Computed values

the gas-phase reaction CH3NHCHCH2 → CH2CHNH + CH3 / a collision-limit estimate on CCSD(T)//PBE0-D3(BJ) with Lindemann falloff (remark: not checked against measurements) / log10 of an upper bound on the rate constant in s⁻¹ at 300 °C, in 100 Pa of N2: -8.5
binding of C3H3N2⁻ to [Cu(C3H4N2)(OH)] in water to give [Cu(C3H3N2)2]⁻ and H2O, ligand, in any protonation state: pyrazole / r²SCAN-D4/SMD//B3LYP-D4 with no outer waters (remark: the same calculation in ωB97M-V/SMD missed its lab check; the method's mean absolute error on like measurements is 8.8 log units) / binding constant expressed as log10 K at 25 °C: 8.8
densified glassy SiO2, reaction Si-O + H2O → Si-OH + H-O of one molecule with one Si-O bond, scission of a representative 1.62 Å bond, with 4 O around the attacked silicon and 2 Si subtending 137° at the leaving oxygen / r²SCAN on r²SCAN+rVV10 geometries (remark: the same calculation in r2SCAN+rVV10 missed its lab check on reaction energies; the glass is a bond-switching model; other bonds change too; the attacked bond doesn't fully break) / reaction energy ΔE referenced to the isolated molecule and the bare glass, negative if favorable: 1.13 eV
rutile SnO2 (space group P4_2/mnm), Ti at an interstitial site / G₀W₀@r²SCAN + r²SCAN relaxation energies (remark: a lower state may be missing; less sure for a partly filled d or f shell; an unsure finite-size correction; the host's gap may be too narrow; a doubtful quasiparticle; not converged with the cell's size; not checked against measurements) / (+4/+3) CTL above the VBM: 2.22 eV
TaC (space group Fm-3m), Co diffusing interstitially / optB86b-vdW on r²SCAN geometries (remark: not checked against measurements) / migration energy for three-dimensional diffusion: 2.42 eV / highest saddle-point energy along the Co diffusion path relative to bulk Co: 6.94 eV
gas-phase ion-pair dissociation e⁻ + CCl2I → CCl2⁺ + I⁻ + e⁻ / CCSD(T)//ωB97X-D3(BJ) (remark: not checked against measurements) / thermodynamic energy threshold E_thr at 0 K: 7.83 eV
elementary step MoO2Br2* + Si* → MoO2Br* + SiBr* on Mo(321) / RPBE//rev-vdW-DF2 (remark: this method puts whole depositions too far uphill) / reaction energy with each species adsorbed separately: 1.25 eV
InGaZnO4 (space group P2/m), Sn on In's site next to a vacancy of Zn, Ga and Zn ordered in rows, charge -1, on the In site with 6 O at 2.17 to 2.23 Å / DFT-r2SCAN (remark: such values missed their lab check) / initial-state chemical shift of the oxygen 1s binding energy for one atom 3.2 Å from the centre of the defect, referenced to the perfect lattice: -1.18 eV / initial-state chemical shift of the oxygen 1s binding energy for one atom 3.3 Å from the centre of the defect, referenced to the perfect lattice: -1.16 eV / initial-state chemical shift of the oxygen 1s binding energy for one atom 3.7 Å from the centre of the defect, referenced to the perfect lattice: 0.16 eV / initial-state chemical shift of the oxygen 1s binding energy for one atom 4.1 Å from the centre of the defect, referenced to the perfect lattice: -0.94 eV